## rhombohedral Mo$_{3}$S$_{3}$Br [R$\bar{3}$]
PBEsol results
density of states within about 0.4 eV of the Fermi level: 0.472 states/eV per atom

## tetragonal MgIn$_{2}$Bi [P4/mmm]
GAM results
remark: doubtful
density of states within about 0.4 eV of the Fermi level: 0.516 states/eV per atom